DFT results

When Ho2I2Si (R-3m) is calculated with r²SCAN+rVV10 (remark: 4f levels left out), the formation energy relative to the convex hull is 0.0 meV/atom, the density is 6.43 g/cm3 and the energy of formation including the spin-orbit interaction is -1.314 eV/atom.